monoclinic ZnHfO3 (Cm, #8) / DFT (PBEsol) / computed band gap: 2.42 eV